DFT results

## the aqueous cleavage of the Si-Ge bond of SiH(GeH3)(OH)-GeH3 (a cluster model of SiGe) by HF2⁻, 3 further explicit waters, etchant at 1 mol/L, associative path
r2SCAN-D4/SMD//B3LYP-D4 results
remark: this method missed its lab check
Gibbs free energy of association of the separated reactants into the reactant complex at 25 °C: 13.4 kJ/mol
first transition-state free energy referenced to the reactants at infinite separation (silicon–fluorine bond formation, 25 °C): 42.6 kJ/mol
Gibbs free energy at 25 °C of adduct intermediate Int1 referenced to the infinitely separated reactants: 35.1 kJ/mol
ΔG_TS2 relative to the free reactants (Si-Ge breaking, T = 25 °C): 43.3 kJ/mol
relative free energy of the bond-cleaved second intermediate bearing a new group on its center (25 °C, sum of isolated reactants set to zero): 39.7 kJ/mol
Gibbs energy of the third activated complex (Si-F bond forming) minus the summed Gibbs energies of the individual reactants at 25 °C: 44.8 kJ/mol

## aqueous cleavage of the Si-O bond of SiF3-OSO2OH (a cluster model of SiO2 in sulfuric acid) by water (helped by H3PO4), explicit solvation by 3 further H2O, 1 mol dm⁻³ etchant, by an associative mechanism
LC-ωPBE-D3(BJ)/SMD//B3LYP-D4 results
remark: this method missed its lab check
Gibbs free energy of association of the separated reactants into the reactant complex at 25 °C: -48.2 kJ/mol
first transition-state free energy referenced to the reactants at infinite separation (silicon–oxygen bond formation, 25 °C): -32.7 kJ/mol
Gibbs free energy at 25 °C of adduct intermediate Int1 referenced to the infinitely separated reactants: -61.5 kJ/mol
Gibbs energy of the Si–O bond-forming transition state (TS2) at 25 °C measured from the reactants at infinite separation: -30.1 kJ/mol
relative Gibbs energy of the adduct INT2 (25 °C, separated reactants as zero): -67.1 kJ/mol
free energy of adduct intermediate IM3 with respect to the isolated reactants at 25 °C: -56.4 kJ/mol

## aqueous oxidation of the Si-Si bond of Si(OH)F-Si on an edge of a ten-atom cage cut from silicon and capped with H, as on a (100) face (a cluster model of silicon) by peracetic acid, 3 additional explicit water molecules, 1 M etchant, stepwise oxidation
ωB97M-V/SMD//B3LYP-D4 results
remark: this method missed its lab check
Gibbs free energy of association of the separated reactants into the reactant complex at 25 °C: 15.1 kJ/mol
ΔG at 25 °C from the separated reactants to the first transition state (Si–O bond formation with hydrogen transfer): 42.0 kJ/mol
ΔG of the adduct intermediate with respect to the separate reactants at 25 °C: 35.6 kJ/mol
G(TS2) − G(separated reactants) for Si–O bond making, Si–Si and O–O bond breaking and H transfer at 25 °C: 67.7 kJ/mol
Gibbs free energy of the product complex relative to the separated reactants at 25 °C: -505.5 kJ/mol

## aqueous cleavage of the Si-Ge bond of SiH-Ge at a corner of a ten-atom cage cut from silicon and capped with H, as on a (111) face, with Si elsewhere (a cluster model of SiGe) by OH⁻, direct mechanism with no adduct intermediate, 3 additional explicit waters, etchant concentration 1 mol/L
LC-ωPBE-D3(BJ)/SMD//B3LYP-D4 results
remark: this method missed its lab check
Gibbs free energy of association of the separated reactants into the reactant complex at 25 °C: 31.3 kJ/mol
relative free energy of the first TS at 25 °C (Si–O formation, Si–Ge rupture and H transfer, separated reactants taken as zero): 60.5 kJ/mol
Gibbs free energy change from the separated reactants to the bond-cleaved intermediate bearing a new group on the central atom at 25 °C: 31.6 kJ/mol
G_rel of the 2nd TS (H transfer, 25 °C, reference: reactants at infinite separation): 62.5 kJ/mol
Gibbs free energy of the product complex relative to the separated reactants at 25 °C: -23.6 kJ/mol

## the aqueous cleavage of the Al-O bond of Al(OH)2(H2O)-OAl(OH)2(H2O) (a cluster model of Al2O3) by HCl, 3 further explicit waters, etchant at 1 mol/L, its parts already together, a path on which the metal first binds the new group
DLPNO-CCSD(T)/CBS//B3LYP-D4 plus ωB97M-V/SMD solvation results
remark: this method missed its lab check; includes the metal's uptake of water; the metal may hold too few waters; forms with a further bridge, which can be much lower, were left out
Gibbs free energy of association of the separated reactants into the reactant complex at 25 °C: -56.6 kJ/mol
first transition-state free energy referenced to the reactants at infinite separation (aluminum–chlorine bond formation, 25 °C): -7.9 kJ/mol
ΔG(INT) relative to isolated reactants (bond unbroken, new metal-bound group other than H₂O, T = 25 °C): -37.2 kJ/mol
ΔG_TS2 relative to the free reactants (Al-O breaking, T = 25 °C): 6.8 kJ/mol
Gibbs free energy of the product complex relative to the separated reactants at 25 °C: -17.8 kJ/mol

## the aqueous cleavage of the Si-O bond of SiH2(OSiH3)-OSiH3 (a cluster model of hydrogen silsesquioxane) by F⁻, 3 further explicit waters, etchant at 1 mol/L, associative path
ωB97M-V/C-PCM//B3LYP-D4 results
remark: this method missed its lab check
Gibbs free energy of association of the separated reactants into the reactant complex at 25 °C: 49.0 kJ/mol
ΔG of the adduct intermediate with respect to the separate reactants at 25 °C: 18.6 kJ/mol
Gibbs free energy of the product complex relative to the separated reactants at 25 °C: 31.8 kJ/mol

## H3PO4 attack on an InCl2(H2O)-SbH2 cluster representing InSb with In–Sb bond rupture in aqueous medium, with 3 extra explicit water molecules and 1 M etchant, route where the new group first attaches to the metal
ωB97M-V/SMD//B3LYP-D4 results
remark: this method missed its lab check; includes the metal's uptake of water; the metal may hold too few waters
Gibbs free energy of association of the separated reactants into the reactant complex at 25 °C: 17.9 kJ/mol
first transition-state free energy referenced to the reactants at infinite separation (indium–oxygen bond formation, 25 °C): 19.4 kJ/mol
Gibbs free energy of the first intermediate (bond intact, new non-water ligand on the metal) relative to the separated reactants at 25 °C: -6.6 kJ/mol
ΔG(separated reactants → TS2) at 25 °C with 2 H transfers in TS2: 93.4 kJ/mol
free energy of intermediate 2, with the bond unbroken and a new non-aqua ligand on the metal centre, relative to the isolated reactants at 25 °C: 29.9 kJ/mol
ΔG(TS3, In–Sb cleavage) vs. separated reactants at 25 °C: 41.9 kJ/mol

## the aqueous cleavage of the Si-H bond of SiH(SiH3)2-H (a cluster model of silicon) by F⁻, 4 further explicit waters, etchant at 1 mol/L, associative path
r2SCAN-D4/SMD//B3LYP-D4 results
remark: this method missed its lab check
Gibbs free energy of association of the separated reactants into the reactant complex at 25 °C: 28.7 kJ/mol
first transition-state free energy referenced to the reactants at infinite separation (silicon–fluorine bond formation, 25 °C): 68.8 kJ/mol
ΔG of the adduct intermediate with respect to the separate reactants at 25 °C: 52.9 kJ/mol
Gibbs energy change from the separated reactants to transition state 2 (Si–H bond scission accompanied by hydrogen transfer) at 25 °C: 95.8 kJ/mol
Gibbs free energy of the product complex relative to the separated reactants at 25 °C: -2.8 kJ/mol

## aqueous cleavage of the Si-N bond of SiF3-NHSiH3 (a cluster model of silicon nitride) by water (helped by acetic acid), explicit solvation by 3 further H2O, 1 mol dm⁻³ etchant, by an associative mechanism
ωB97M-V/SMD//B3LYP-D4 results
remark: this method missed its lab check
Gibbs free energy of association of the separated reactants into the reactant complex at 25 °C: 20.6 kJ/mol
Gibbs free energy at 25 °C of adduct intermediate Int1 referenced to the infinitely separated reactants: 6.2 kJ/mol
relative Gibbs energy of the adduct INT2 (25 °C, separated reactants as zero): 7.1 kJ/mol
Gibbs free energy change at 25 °C from the separated reactants to the third transition state (2 H transfers): 24.9 kJ/mol
free energy of adduct intermediate IM3 with respect to the isolated reactants at 25 °C: -15.2 kJ/mol
Gibbs free energy of the product complex relative to the separated reactants at 25 °C: -46.8 kJ/mol

## aqueous cleavage of the Al-O bond of Al(OH)2(H2O)-OSi(OH)3 (a cluster model of a silicate of Al) by two HF, explicit solvation by 3 extra waters, 1 molar etchant in preassociated form, bond from metal to entering group formed first
PBE0-D3(BJ)/SMD//B3LYP-D4 results
remark: this method missed its lab check; includes the metal's uptake of water; the metal may hold too few waters; forms with a further bridge, which can be much lower, were left out
Gibbs free energy of association of the separated reactants into the reactant complex at 25 °C: -34.2 kJ/mol
ΔG at 25 °C from the separated reactants to the first transition state (Al–F bond formation with hydrogen transfer): -1.3 kJ/mol
Gibbs free energy of the first intermediate (bond intact, new non-water ligand on the metal) relative to the separated reactants at 25 °C: -64.9 kJ/mol
Gibbs energy of the Al–F bond-forming transition state (TS2) at 25 °C measured from the reactants at infinite separation: -25.0 kJ/mol
free energy of intermediate 2, with the bond unbroken and a new non-aqua ligand on the metal centre, relative to the isolated reactants at 25 °C: -82.3 kJ/mol
Gibbs free energy change at 25 °C from the separated reactants to the third transition state (2 H transfers): -47.9 kJ/mol

## aqueous cleavage of the Si-Cl bond of Si(SiH3)3-Cl (a cluster model of silicon after a halogen's etch) by water (helped by NH4⁺), direct mechanism with no adduct intermediate, 3 additional explicit waters, etchant concentration 1 mol/L
LC-ωPBE-D3(BJ)/SMD//B3LYP-D4 results
remark: this method missed its lab check
Gibbs free energy of association of the separated reactants into the reactant complex at 25 °C: 28.1 kJ/mol
Gibbs free energy of the transition state (Si–O formation, Si–Cl cleavage and H transfer) relative to the separated reactants at 25 °C: 46.3 kJ/mol
Gibbs free energy of the product complex relative to the separated reactants at 25 °C: 18.1 kJ/mol

## aqueous cleavage of the B-O bond of [B(OH)F2-OSiH3]⁻ (a cluster model of borosilicate glass) by HF, 3 additional explicit water molecules, 1 M etchant, dissociative pathway
ωB97M-V/SMD//B3LYP-D4 results
remark: this method missed its lab check
Gibbs free energy of association of the separated reactants into the reactant complex at 25 °C: 14.8 kJ/mol
Gibbs energy of the first transition state relative to the separated reactants (B-O breaks and H transfer, 25 °C): 70.2 kJ/mol
G(intermediate) − G(separated reactants) at 25 °C (bond cleaved, no new bond in its place): 64.8 kJ/mol
Gibbs free energy of the product complex relative to the separated reactants at 25 °C: 1.3 kJ/mol

## F⁻-induced Si-O bond rupture with NH4⁺ present in the SiF3-OSi(OH)3 cluster model of SiO2 in aqueous media, 3 additional explicit water molecules, 1 M preassociated etchant, associative pathway
ωB97M-V/SMD//B3LYP-D4 results
remark: this method missed its lab check
Gibbs free energy of association of the separated reactants into the reactant complex at 25 °C: 7.8 kJ/mol
first transition-state free energy referenced to the reactants at infinite separation (silicon–fluorine bond formation, 25 °C): 10.4 kJ/mol
Gibbs free energy at 25 °C of adduct intermediate Int1 referenced to the infinitely separated reactants: -38.6 kJ/mol
Gibbs energy of the Si–O bond-forming transition state (TS2) at 25 °C measured from the reactants at infinite separation: -19.0 kJ/mol
relative Gibbs energy of the adduct INT2 (25 °C, separated reactants as zero): -33.7 kJ/mol
free energy of adduct intermediate IM3 with respect to the isolated reactants at 25 °C: 0.6 kJ/mol

## Si–N bond scission by aqueous HF in the presence of H3O⁺ for the SiH2(NH2)–NHSiH3 cluster model of H-rich SiN_x or polysilazane, 3 additional explicit water molecules, 1 M preassociated etchant, associative pathway
PBE0-D3(BJ)/SMD//B3LYP-D4 results
remark: this method missed its lab check
Gibbs free energy of association of the separated reactants into the reactant complex at 25 °C: -26.3 kJ/mol
Gibbs free energy at 25 °C of adduct intermediate Int1 referenced to the infinitely separated reactants: -26.9 kJ/mol
ΔG(separated reactants → TS2) at 25 °C with 4 H transfers in TS2: -13.5 kJ/mol
relative Gibbs energy of the adduct INT2 (25 °C, separated reactants as zero): -57.5 kJ/mol
Gibbs free energy of TS3 (Si–F bond formation with H transfer) relative to the separated reactants at 25 °C: -31.6 kJ/mol
free energy of adduct intermediate IM3 with respect to the isolated reactants at 25 °C: -68.7 kJ/mol

## wet-chemical step in which aqueous OH⁻ breaks the Si-Cl bond on post-halogen-etch silicon (modeled as the cluster SiH2(SiH3)-Cl), direct mechanism with no adduct intermediate, 3 additional explicit waters, etchant concentration 1 mol/L
PBE0-D3(BJ)/SMD//B3LYP-D4 results
remark: this method missed its lab check
Gibbs free energy of association of the separated reactants into the reactant complex at 25 °C: 31.3 kJ/mol
Gibbs free energy of the product complex relative to the separated reactants at 25 °C: -81.1 kJ/mol

## aqueous cleavage of the Si-O bond of Si((CH2)3NH2)(OH)2-OSiH3 (a cluster model of a low-k film or a silane's monolayer) by water, model with 3 extra explicit waters, reacting associatively in pure water
ωB97M-V/SMD//B3LYP-D4 results
remark: this method missed its lab check
Gibbs free energy of association of the separated reactants into the reactant complex at 25 °C: 9.4 kJ/mol
first transition-state free energy referenced to the reactants at infinite separation (silicon–oxygen bond formation, 25 °C): 64.5 kJ/mol
Gibbs free energy at 25 °C of adduct intermediate Int1 referenced to the infinitely separated reactants: 63.1 kJ/mol
relative Gibbs energy of the adduct INT2 (25 °C, separated reactants as zero): 52.2 kJ/mol
ΔG(TS3, Si–O cleavage) vs. separated reactants at 25 °C: 61.5 kJ/mol
Gibbs free energy of the product complex relative to the separated reactants at 25 °C: 16.4 kJ/mol

## the aqueous cleavage of the Si-O bond of Si(OH)3-OB(OH)2 (a cluster model of borosilicate glass) by water (helped by H3PO4), 3 further explicit waters, etchant at 1 mol/L, associative path
r2SCAN-D4/SMD//B3LYP-D4 results
remark: this method missed its lab check
Gibbs free energy of association of the separated reactants into the reactant complex at 25 °C: 14.0 kJ/mol
first transition-state free energy referenced to the reactants at infinite separation (silicon–oxygen bond formation, 25 °C): 62.3 kJ/mol
Gibbs free energy at 25 °C of adduct intermediate Int1 referenced to the infinitely separated reactants: 48.0 kJ/mol
ΔG(separated reactants → TS2) at 25 °C with 2 H transfers in TS2: 53.2 kJ/mol
relative Gibbs energy of the adduct INT2 (25 °C, separated reactants as zero): 54.0 kJ/mol
ΔG(TS3, Si–O cleavage + H transfer) vs. separated reactants at 25 °C: 51.7 kJ/mol

## aqueous cleavage of the Al-N bond of Al(OH)2(H2O)-NHAl(OH)2(H2O) (a cluster model of AlN) by H2O2 (keeping its O-O bond), with 3 extra explicit water molecules and 1 M etchant, route where the new group first attaches to the metal
ωB97M-V/SMD//B3LYP-D4 results
remark: this method missed its lab check; includes the metal's uptake of water; the metal may hold too few waters; forms with a further bridge, which can be much lower, were left out
Gibbs free energy of association of the separated reactants into the reactant complex at 25 °C: -1.1 kJ/mol
first transition-state free energy referenced to the reactants at infinite separation (aluminum–oxygen bond formation, 25 °C): 16.4 kJ/mol
Gibbs free energy of the first intermediate (bond intact, new non-water ligand on the metal) relative to the separated reactants at 25 °C: 7.4 kJ/mol
ΔG(separated reactants → TS2) at 25 °C with 2 H transfers in TS2: 16.2 kJ/mol
free energy of intermediate 2, with the bond unbroken and a new non-aqua ligand on the metal centre, relative to the isolated reactants at 25 °C: 8.6 kJ/mol
ΔG(TS3, Al–N cleavage + H transfer) vs. separated reactants at 25 °C: 54.6 kJ/mol

## aqueous cleavage of the Si-O bond of Si(CH3)-O at a corner of the cage Si4O6, whose other corners bear H (a cluster model of a low-k organosilicate) by water (helped by H3PO4), direct mechanism with no adduct intermediate, 3 additional explicit waters, etchant concentration 1 mol/L
r2SCAN-D4/SMD//B3LYP-D4 results
remark: this method missed its lab check
Gibbs free energy of association of the separated reactants into the reactant complex at 25 °C: 20.5 kJ/mol
ΔG‡ relative to separated reactants (Si-O forming, Si-O breaking, 4 H transfers, 25 °C): 67.3 kJ/mol
Gibbs free energy of the product complex relative to the separated reactants at 25 °C: -48.7 kJ/mol

## In–O bond scission in In(OH)2(H2O)-OIn(OH)2(H2O), a molecular model of In2O3, via acidic hydrolysis with H3O⁺ in water, explicit solvation by 3 extra waters, 1 molar etchant, hydrolytic mechanism
LC-ωPBE-D3(BJ)/SMD//B3LYP-D4 results
remark: this method missed its lab check; includes the metal's uptake of water; the metal may hold too few waters; forms with a further bridge, which can be much lower, were left out
Gibbs free energy of association of the separated reactants into the reactant complex at 25 °C: -74.7 kJ/mol
ΔG(separated reactants → TS) at 25 °C for In–O rupture: -26.1 kJ/mol
Gibbs free energy of the product complex relative to the separated reactants at 25 °C: -48.4 kJ/mol

## hydrolysis of the Si–O bond in the SiO2 cluster model Si(OH)3-OSi(OH)3 by H2O in aqueous solution, model with 3 extra explicit waters, reacting associatively in pure water
ωB97M-V/C-PCM//B3LYP-D4 results
remark: this method missed its lab check
Gibbs free energy of association of the separated reactants into the reactant complex at 25 °C: -1.8 kJ/mol
ΔG of the adduct intermediate with respect to the separate reactants at 25 °C: 84.5 kJ/mol
Gibbs free energy of the product complex relative to the separated reactants at 25 °C: 22.2 kJ/mol

## the aqueous cleavage of the Si-O bond of Si(OH)F2-OSiH3 (a cluster model of SiO2) by acid hydrolysis with H3O⁺, 3 further explicit waters, etchant at 1 mol/L, associative path
PBE0-D3(BJ)/SMD//B3LYP-D4 results
remark: this method missed its lab check; probably too high, as the hydronium must stay beside the bond
Gibbs free energy of association of the separated reactants into the reactant complex at 25 °C: 31.1 kJ/mol
first transition-state free energy referenced to the reactants at infinite separation (silicon–oxygen bond formation, 25 °C): 60.3 kJ/mol
Gibbs free energy at 25 °C of adduct intermediate Int1 referenced to the infinitely separated reactants: 50.4 kJ/mol
G_rel of the 2nd TS (H transfer, 25 °C, reference: reactants at infinite separation): 72.1 kJ/mol
relative Gibbs energy of the adduct INT2 (25 °C, separated reactants as zero): 71.6 kJ/mol
free energy of adduct intermediate IM3 with respect to the isolated reactants at 25 °C: 67.7 kJ/mol

## hydrolysis of the Si–Ge bond in the SiGe cluster model SiHF2-GeH3 by H2O in aqueous solution, model with 3 extra explicit waters, reacting associatively in pure water
DLPNO-CCSD(T)/CBS//B3LYP-D4 plus ωB97M-V/SMD solvation results
remark: this method missed its lab check
Gibbs free energy of association of the separated reactants into the reactant complex at 25 °C: 25.8 kJ/mol
ΔG‡(TS1) relative to separated reactants (Si–O formation + 2 H transfers, 25 °C): 63.9 kJ/mol
ΔG of the adduct intermediate with respect to the separate reactants at 25 °C: 39.1 kJ/mol
ΔG(TS2, Si–Ge cleavage + 2 H transfers) vs. separated reactants at 25 °C: 71.3 kJ/mol
Gibbs free energy of the product complex relative to the separated reactants at 25 °C: -84.6 kJ/mol

## Ge cluster model Ge(GeH3)2F-GeH3 undergoing Ge-Ge oxidation by peroxyacetic acid in water, single-step oxidation in 1 M etchant, 3 extra water molecules treated explicitly
LC-ωPBE-D3(BJ)/SMD//B3LYP-D4 results
remark: this method missed its lab check
Gibbs free energy of association of the separated reactants into the reactant complex at 25 °C: 19.2 kJ/mol
Gibbs energy of the transition state relative to the separated reactants (3 Ge-O bonds form, Ge-Ge breaks, O-O breaks and H transfer, 25 °C): 148.4 kJ/mol
Gibbs free energy of the product complex relative to the separated reactants at 25 °C: -357.5 kJ/mol